First-principles data

We ran transition-state theory on HSE06-D3(BJ)//r2SCAN+rVV10 on the etch step (*Si)2(*SiF)SnF + HF(g) → (*Si)(*SiF)SnF2 + *SiH (HF breaking the Sn-Si back bond; Sn in place of the reacting Si atom) on silicon (100) surface in the 2×1 reconstruction with one fluorine atom at each end of every dimer (1.18 nm² cell) (remark: r2SCAN+rVV10 missed its lab check on barriers) and found that its log₁₀ of the barrier-crossing rate (s⁻¹ per free site) from the gas phase at 25 °C and 1 Torr is -16.9, its log₁₀ of the barrier-crossing rate (s⁻¹ per free site) from the gas phase at 250 °C and 1 Torr is -8.4, its log₁₀ of the barrier-crossing rate (s⁻¹ per free site) from the gas phase at 600 °C and 1 Torr is -3.8, its common logarithm of the rate coefficient in s⁻¹ for crossing the barrier from the adsorbed state at 25 °C is -15.3, its common logarithm of the rate coefficient in s⁻¹ for crossing the barrier from the adsorbed state at 250 °C is -3.2 and its common logarithm of the rate coefficient in s⁻¹ for crossing the barrier from the adsorbed state at 600 °C is 3.3.
We ran transition-state theory on HSE06-D3(BJ)//r2SCAN+rVV10 with a ωB97M-V cluster correction on the etch step (*O)SiF3 + CF2(g) → SiF3-CF2-*O (CF2 inserting into the Si-O back bond; once the site has reacted with 1 HF) on a-SiO₂ with F at an areal density of 4.1 × 10¹⁴ cm⁻² (at a site with one Si that starts bonded to F at 1.56, F at 1.57, F at 1.57 and O at 1.61 Å, whose 1.61 Å bond breaks, 1.45 nm² cell) (remark: r2SCAN+rVV10 missed its lab check on barriers; one patch of a glass that a learned potential made; one site of one small amorphous model; the surface is metastable, as it has a lower form) and found that its log₁₀ of the barrier-crossing rate (s⁻¹ per free site) from the gas phase at 25 °C and 1 Torr is -11.8, its log₁₀ of the barrier-crossing rate (s⁻¹ per free site) from the gas phase at 250 °C and 1 Torr is -6.7, its log₁₀ of the barrier-crossing rate (s⁻¹ per free site) from the gas phase at 600 °C and 1 Torr is -3.8, its common logarithm of the rate coefficient in s⁻¹ for crossing the barrier from the adsorbed state at 25 °C is -4.3 and its common logarithm of the rate coefficient in s⁻¹ for crossing the barrier from the adsorbed state at 250 °C is 1.6.
When the etch step (*Ge)2(*SiH)Ge(OH) + H2O(g) → (*Ge)(*SiH)Ge(OH)2 + *GeH (H2O breaking the Ge-Ge back bond) on H-terminated Si₀.₅Ge₀.₅(100)-(2×1) with one H per dimer atom (1.22 nm² cell) is calculated with transition-state theory on HSE06-D3(BJ)//r2SCAN+rVV10 with a ωB97M-V cluster correction (remark: r2SCAN+rVV10 missed its lab check on barriers; one random arrangement of the alloy), the log₁₀ of the barrier-crossing rate (s⁻¹ per free site) from the gas phase at 25 °C and 1 Torr is -19.7, the log₁₀ of the barrier-crossing rate (s⁻¹ per free site) from the gas phase at 250 °C and 1 Torr is -10.6, the log₁₀ of the barrier-crossing rate (s⁻¹ per free site) from the gas phase at 600 °C and 1 Torr is -5.6, the common logarithm of the rate coefficient in s⁻¹ for crossing the barrier from the adsorbed state at 25 °C is -17.3, the common logarithm of the rate coefficient in s⁻¹ for crossing the barrier from the adsorbed state at 250 °C is -5.3 and the common logarithm of the rate coefficient in s⁻¹ for crossing the barrier from the adsorbed state at 600 °C is 1.1.
We ran transition-state theory on RPBE//r2SCAN+rVV10 on the etch step (*Ge)(*GeH)2GeH + NH3(g) → (*Ge)(*GeH)GeH(NH2) + *GeH2 (NH3 breaking the Ge-Ge chain bond) on Ge(110), with one H on each top Ge atom (1.36 nm² cell) (remark: r2SCAN+rVV10 missed its lab check on barriers) and found that its log₁₀ of the barrier-crossing rate (s⁻¹ per free site) from the gas phase at 25 °C and 1 Torr is -35.0, its log₁₀ of the barrier-crossing rate (s⁻¹ per free site) from the gas phase at 250 °C and 1 Torr is -19.0 and its log₁₀ of the barrier-crossing rate (s⁻¹ per free site) from the gas phase at 600 °C and 1 Torr is -10.3.
We ran transition-state theory on HSE06-D3(BJ)//r2SCAN+rVV10 on the etch step (*N)3Si(NH2) + HF(g) → (*N)2SiF(NH2) + *NH (HF breaking the Si-N back bond, with a neighbouring group of the surface as the proton's relay) on amorphous Si₃N₄ surface terminated with 4.3 NH₂ and 4.3 NH per nm² (at the Si that starts bonded to N at 1.73, N at 1.73, N at 1.79 and N at 1.79 Å, whose 1.79 Å bond breaks, 1.16 nm² cell) (remark: r2SCAN+rVV10 missed its lab check on barriers; a higher saddle may lie on the way; its edge-sharing tetrahedra may be unusually reactive; one patch of a glass that a learned potential made; one site of one small amorphous model; the surface is metastable, as it has a lower form) and found that its log₁₀ of the barrier-crossing rate (s⁻¹ per free site) from the gas phase at 250 °C and 1 Torr is -4.6, its log₁₀ of the barrier-crossing rate (s⁻¹ per free site) from the gas phase at 600 °C and 1 Torr is -2.2, its common logarithm of the rate coefficient in s⁻¹ for crossing the barrier from the adsorbed state at 25 °C is -14.5, its common logarithm of the rate coefficient in s⁻¹ for crossing the barrier from the adsorbed state at 250 °C is -3.3 and its common logarithm of the rate coefficient in s⁻¹ for crossing the barrier from the adsorbed state at 600 °C is 2.6.